Computed values

amorphous SiO₂ slab bearing 4.1 OH per square nanometer of surface, band of the Si-O stretch of OH bonded to Si (mixed with the motion of the slab's own bonds; the lower in wavenumber of 2 such; 4 modes per cell) at the reacting site before the step O-H* + SiMe3(NMe2) → O-SiMe2(NMe2)* + CH4, 1.5 nm² per periodic cell | r²SCAN+rVV10 (remark: not checked against measurements; one small patch, and a learned potential made the glass) | infrared intensity (per cell, field normal to the surface) 270 km/mol
monoclinic hafnium oxide, Zr-S pair (Zr_Hf–S_O), energetically preferred configuration in each charge state | DFT-HSE06 (remark: its two charges lie on unlike sites or axes; not checked against measurements) | transition level above the valence band top at a hydrostatic volume change of -1.5% (+2/0) 2.019 eV | transition level above the valence band top at a hydrostatic volume change of +1.5% (+2/0) 2.075 eV | transition level above the valence band top at -2% biaxial strain in the (001) plane (+2/0) 2.184 eV | transition level above the valence band top at +2% biaxial strain in the (001) plane (+2/0) 1.977 eV | transition level above the valence band top at -1% strain under uniaxial stress along [100] (+2/0) 2.049 eV | transition level above the valence band top at +1% strain under uniaxial stress along [100] (+2/0) 2.042 eV
θ-alumina, Si-Mg pair (Si_Al–Mg_Al), charge +1, spin 1/2, on the Al site with 4 O at a mean 1.77 Å and the Al site with 6 O at a mean 1.93 Å, about C1 symmetry, nucleus: Si with 4 O at 1.62 to 1.67 Å, part of the defect, 4.38 Å from the atom with the most spin | DFT-HSE06 (remark: HSE06, which gave the structure, may spread the hole too far; the isotropic part lacks core polarization) | principal ²⁹Si hyperfine value (smallest in size) -0.27 MHz | principal ²⁹Si hyperfine value (middle in size) 0.37 MHz | principal ²⁹Si hyperfine value (largest in size) 0.39 MHz
monoclinic zirconia, Si-Ge pair (Si_Zr–Ge_Zr), charge -1, spin 1/2, about C1 symmetry, nucleus: Zr with 7 O at 2.05 to 2.27 Å, 3.64 Å from the atom with the most spin | DFT-HSE06 (remark: this charge is never the stable one; the isotropic part is numerically unsure by about 3 MHz; the isotropic part lacks core polarization) | isotropic ⁹¹Zr hyperfine coupling a -5.30 MHz
the reaction Ir(EtCp)* + H* → Ir* + EtCpH* on Ir(100), EtCpH: 1-ethylcyclopentadiene | optB88-vdW//rev-vdW-DF2 (remark: the same calculation in rev-vdW-DF2 missed its lab check; only an estimate, as no saddle converged) | activation barrier from the separately adsorbed reactants 2.85 eV
Si(100)-(2×1):H, one H per surface dimer atom, reaction Si-H* + Co(iPr-amd)2 → Si-Co(iPr-amd)* + HiPr-amd (ligand exchange on a hydrogen-ended surface; iPr-amd = N,N'-diisopropylacetamidinato), in-plane supercell area 1.18 nm² | r²SCAN+rVV10 | length of the new Co-Si bond in the product 2.33 Å
amorphous In-Ga-Zn oxide (In:Ga:Zn = 3:1:1), O atom (bonded to 3 In; to 4 In without the defect; 1.82 Å from the defect) at interstitial H (charge -1; as a hydroxyl; nearest metals In at 2.7 Å, In at 2.7 Å, In at 2.7 Å, In at 2.8 Å and Ga at 3.1 Å) | DFT-r2SCAN (remark: not checked against measurements; a learned potential made the glass; metals trap two of the electrons, and in HSE06 such forms are almost never as stable as charge +1; includes a lasting rearrangement of the glass; without the cell's charged background, about 0.2 eV higher per unit of positive charge; with the core hole its sign may differ) | initial-state O 1s binding-energy shift (relative to its element's mean in the defect-free film) -0.47 eV | initial-state O 1s binding-energy shift (relative to the same atom without the defect) -1.36 eV
conversion of adsorbed (CH₃)₃CNH₂ to adsorbed CH₃C(CH₂)(CH₃)NH₂ plus adsorbed hydrogen on Ru(0001) covered beforehand by 1.3 COD per nm², 1.59 nm² cell, cod: 1,5-cyclooctadiene | RPBE//rev-vdW-DF2 (remark: the clean surface's cell may differ in width) | energy of the transition state less that on the clean surface, both relative to the gas 0.38 eV